Computed values

DFT (r2SCAN) run on monoclinic Ni₂Pd₃(010) surface [C2/c], thickness t = 13.1 Å finished: mean distance to the nearest neighbour = 2.553 Å, distance between the film's outermost nuclei = 11.96 Å, shortest distance between two atoms = 2.443 Å
DFT (PBEsol) run on monoclinic CuLaSe₂ [P2₁/c], P incorporated on the Se sublattice (5-fold site), 6.25% P doping finished: calculated widest gap near the Fermi level = 0.690 eV, calculated gap between filled and empty levels = 0.000 eV
hybrid DFT (HSE06) run on orthorhombic Co₄Zr₃Ge₂Si₂ [Immm], neutral Co-on-Ge antisite defect, calculated in a cell of 33 atoms finished: density of states within about 0.4 eV of the Fermi level = 0.417 states/eV per atom
MS-B86bl run on trigonal NiMn₂O₈ [P-3], nanosheet, 3-layer slab finished: ionization energy = 7.7 eV
hybrid DFT (HSE06) run on WRu3Al2, (110) film, about 8 Å thick ({110} on the underlying cubic axes), with Cu for the outermost Al finished: density of states within about 0.2 eV of the Fermi level = 0.597 states/eV per atom
DFT (r2SCAN) run on tetragonal FeLiCl₄(100) surface [I-4], thickness t = 8.4 Å finished: surface energy = 0.1 J/m2
DFT (r2SCAN) run on orthorhombic ZrSc₂Mg₂ [Fmmm] finished: density of states within about 0.4 eV of the Fermi level = 0.822 states/eV per atom
vdW-DF run on layered perovskite VSr₂O₄ finished: density of states within about 0.2 eV of the Fermi level = 0.317 states/eV per atom, spin polarisation near the Fermi level = 83.74 %, largest spin moment on one atom = 0.759 μB
DFT (PBEsol) run on orthorhombic Al₂Ba₃GeSi(010) surface [Imm2], thickness t = 12.5 Å finished: surface energy = 0.8 J/m2
DFT (r2SCAN) run on triclinic Ge₇S₃SeTe₃ [P1], Sb incorporated on the Ge sublattice (next to 1 S and 2 Se), sublattice concentration 1/14 (remark: doubtful) finished: substitution energy = 0.3 eV
DFT (r2SCAN) run on tetragonal TaTi₄N₄ [I4/m], neutral Ta-site vacancy, 36 atoms per supercell, pure elements as reference finished: formation energy = 1.9 eV
DFT (r2SCAN) run on tetragonal Ga₈RuCo₅Fe₂ [I4/mmm] finished: density = 9.034 g/cm³, mean distance to the nearest neighbour = 2.489 Å, lattice constant a = 4.032 Å, lattice constant c = 24.08 Å, mean distance from Co to its 8 nearest neighbours = 2.478 Å, mean distance from Ru to its 8 nearest neighbours = 2.522 Å
MACE-MPA-0 (machine-learned potential) run on orthorhombic MnCa₂O₄(010) surface [Pbam], thickness t = 9.2 Å finished: surface energy = 1.5 J/m2
DSH run on triclinic Pb₂Mg₂Se₃Te [P1] finished: calculated widest gap near the Fermi level = 1.462 eV, calculated gap between filled and empty levels = 1.462 eV
DFT (LDA) run on cubic Zn₄ZrY [F-43m], neutral Zr-site vacancy, calculated in a cell of 24 atoms finished: density of states within about 0.4 eV of the Fermi level = 0.829 states/eV per atom
DFT (PBEsol) run on Ta3W4Mo [P4/mmm], Zr substituting for Ta (site 2 of 2), 1 in 12 finished: substitution energy = 0.7 eV
hybrid DFT (HSE06) run on monoclinic Co₂Fe(110) surface [C2/m], thickness t = 6.8 Å (remark: doubtful: it includes the strain energy of another functional's geometry) finished: surface energy = 3.5 J/m2
BLYP run on orthorhombic In₃As₂Sb [Pmm2], neutral Sb-on-In antisite defect (site 3 of 4), 24 atoms per supercell, pure elements as reference (remark: doubtful: it includes the strain energy of another functional's geometry) finished: formation energy = 1.6 eV
vdW-DF2 run on hexagonal Co₃Ru₇ [P-6m2], Ga incorporated on the Co sublattice (site 2 of 2), 16.7% Ga doping finished: density of states within about 0.4 eV of the Fermi level = 1.051 states/eV per atom, spin polarisation near the Fermi level = -4.90 %, net spin moment of the cell = 5.282 μB, largest spin moment on one atom = 1.110 μB
DFT (PBEsol) run on orthorhombic In₆Zr₅Hf(001) surface [Immm], thickness t = 19.8 Å finished: work function = 3.9 eV
vdW-DF3-opt2 run on Zn5Se3Te2 [R3m], neutral Zn vacancy (site 5 of 5), 40-atom cell, from the pure elements (remark: doubtful: it includes the strain energy of another functional's geometry) finished: formation energy = 2.3 eV
DFT (LDA) run on NaCl-type SnAs(110) surface, thickness t = 4.0 Å (remark: doubtful) finished: work function = 5.0 eV
vdW-DF3-opt2 run on CsAlTe2 [I4/mcm] finished: mean electron effective mass = 0.42 m_e
DFT (LDA) run on orthorhombic SnCd₂O₄, Si incorporated on the O sublattice (5-fold site), sublattice concentration 1/16 (remark: doubtful: the moment doesn't fit the electron count, so bands are partly filled on this k-mesh) finished: net spin moment of the cell = 0.909 μB, largest spin moment on one atom = 0.146 μB
MS1 run on tetragonal Co₃RuSi₄ [P4/mmm] finished: density of states within about 0.4 eV of the Fermi level = 0.632 states/eV per atom
hybrid DFT (HSE06) run on tetragonal CuPdHf [P4/nmm], Co incorporated on the Pd sublattice, sublattice concentration 1/8 finished: substitution energy = 2.0 eV
BEEF-vdW run on monoclinic HgNa₂F₄ [C2/m] finished: calculated smallest direct gap = 2.912 eV
hybrid DFT (HSE06) run on TiNi4Cu [F-43m], Fe substituting for Cu, 1 in 4 finished: density of states within about 0.4 eV of the Fermi level = 0.436 states/eV per atom, spin polarisation near the Fermi level = -10.32 %, net spin moment of the cell = 9.127 μB, largest spin moment on one atom = 3.565 μB
hybrid DFT (HSE06) run on monoclinic Ga₃Co₇(010) surface [C2/m], thickness t = 6.0 Å (remark: doubtful: the cells may be in different spin or electronic states, so their differences needn't come from the stated change) finished: net magnetic moment = 1.2 μB/atom
HISS run on monoclinic CrSrBaO₄(010) surface [P2₁/m], thickness t = 14.4 Å (remark: doubtful: it includes the strain energy of another functional's geometry) finished: surface energy = 0.5 J/m2
MACE-MPA-0 (machine-learned potential) run on tetragonal Li₃PS₄ [I-42m] finished: bulk modulus = 31 GPa
DFT (PBEsol) run on MnKF₃, (100) surface slab, thickness ≈ 9 Å (remark: not the ground state) finished: electron affinity = 2.4 eV